Simulation summary

At the PBE level, alpha-cristobalite-like CO₂ (100) [No. 92] (4.0 Å thin film) shows an electron affinity (EA) of 2.8 eV.
At the PBEsol level, the (10-10) surface of Na2LiGa3S3Se3 [P31m] (5.6 Å film) (remark: doubtful: the cells may differ in a second way, such as a distortion that only some of them made, so their differences needn't come from the stated change) shows an electron affinity (EA) of 3.3 eV.
At the PBE level, InAl₂BSb₄ (112̄0) [No. 160] (8.4 Å thin film) shows an electron affinity (EA) of 4.0 eV.
According to LDA, GeSiO₄ (001) [No. 4] (7.0 Å thin film) has an electron affinity (EA) of 5.0 eV.
According to LDA, a 2D sheet of 1T-HfSe₂ (2 layers thick) has an electron affinity (EA) of 5.3 eV.
At the r2SCAN+D3(BJ) level, a 2D sheet of 3R-WS₂ [No. 160] (1L) shows an electron affinity (EA) of 4.0 eV.
At the PBE+D3(BJ) level, a 2D sheet of InGaSeTe [No. 8] (1L) (remark: doubtful) shows an electron affinity (EA) of 4.2 eV.
According to PBE+D3, a sheet of Mg4I5Br3 [Cm] (2 layers) has an electron affinity (EA) of 2.7 eV.
According to rev-vdW-DF2, InAlPAs (112̄0) [No. 156] (10.3 Å thin film) has an electron affinity (EA) of 4.2 eV.
At the PBEsol level, BaSeS₃ (100) [No. 11] (16.3 Å thin film) shows an electron affinity (EA) of 3.7 eV.
At the r2SCAN level, SiGe (112̄0) [No. 156] (7.9 Å layer with hydrogen surface passivation) shows an electron affinity (EA) of 3.2 eV.
At the HSE06 level, a sheet of 1T-HfS2 [P-3m1] (2 layers) shows an electron affinity (EA) of 5.0 eV.
At the PBEsol level, the (11-20) surface of ZnSnCTe [R3m] (3.8 Å film) shows an electron affinity (EA) of 3.8 eV.
According to r2SCAN+rVV10, a 2D sheet of WSSe [No. 160] (2 layers thick) (remark: doubtful) has an electron affinity (EA) of 3.4 eV.
According to HSE06@PBE, Li₃Ga₂AlO₆ (100) [No. 12] (8.6 Å thin film) has an electron affinity (EA) of 2.6 eV.
According to HSE06@PBE, a 2D sheet of GaTe has an electron affinity (EA) of 3.5 eV.
According to PBEsol, the (001) face of zabuyelite (Li₂CO₃) [No. 15] (5.8 Å thin film) has an electron affinity (EA) of 0.9 eV.
At the r2SCAN+rVV10 level, a 2D sheet of ScGeBiTe₄ [No. 160] (1L) (remark: doubtful) shows an electron affinity (EA) of 3.7 eV.
At the PBEsol level, orthorhombic BaCl₂ (001) (4.7 Å thin film) shows an electron affinity (EA) of 2.0 eV.
At the PBE+D3(BJ) level, a 2D sheet of Bi₂SSe₂ [No. 166] (2 layers thick) shows an electron affinity (EA) of 5.1 eV.
According to HSE06, substitutional selenium on the nitrogen site in a sheet of BN (1 of 16 replaced) (remark: doubtful) has an electron affinity (EA) of 2.1 eV.
At the PBEsol level, monoclinic ZrO₂ (001) [No. 14] (10.4 Å thin film) shows an electron affinity (EA) of 3.5 eV. As measured, ZrO2 (phase not stated) has an electron affinity of 2.5 eV.
At the PBE level, anatase HfO₂ (001) (13.2 Å thin film) shows an electron affinity (EA) of 2.3 eV. As measured, HfO2 (phase not stated) has an electron affinity of 2.5 eV.
At the PBE level, Ge₃C (112̄0) [No. 160] (3.6 Å thin film) shows an electron affinity (EA) of 4.1 eV.